Computed values

Ca2AgSn (Amm2) (-2.4% uniaxial strain along [001], other dimensions held) was studied in DFT-PBEsol, where its mean density of states in a window of roughly ±0.2 eV centred on EF equals 0.503 states/eV per atom and its applied uniaxial stress (σ > 0 for tension) equals -2.179 GPa.

Within PW91, Heusler SnVNi₂ is found to have a mean density of states in a window of roughly ±0.2 eV centred on EF of 1.181 states/eV per atom, an average vF of 2.022 10⁵ m/s, a spin polarization around the Fermi energy of 48.78 % and a maximum local spin moment of 0.741 μB.

Within LAK, AlVB₄ (No. 47) (constrained to the TaAlB₄ lattice) is found to have a mean density of states in a window of roughly ±0.2 eV centred on EF of 0.371 states/eV per atom.

Cu₄ScY₃ (No. 229) was studied in r²SCAN+SOC, where its mean density of states in a window of roughly ±0.2 eV centred on EF equals 0.608 states/eV per atom.

Within WC, Zr₂InGaN₄ (No. 65) (constrained to the ScInZr₂N₄ lattice) is found to have a mean density of states in a window of roughly ±0.2 eV centred on EF of 0.257 states/eV per atom.

Within DFT-PBEsol, WCuSr₂S₆ (No. 225) is found to have a mean density of states in a window of roughly ±0.2 eV centred on EF of 0.497 states/eV per atom.

Within DFT (LDA), NiCoSi (No. 216) (constrained to the PtNiSi lattice) is found to have a mean density of states in a window of roughly ±0.2 eV centred on EF of 1.866 states/eV per atom, an average vF of 1.725 10⁵ m/s, a spin polarization around the Fermi energy of -68.47 % and a maximum local spin moment of 1.377 μB.

Sn₃In₂Ag₂Au₃ (No. 6) was studied in WC, where its mean density of states in a window of roughly ±0.2 eV centred on EF equals 0.397 states/eV per atom.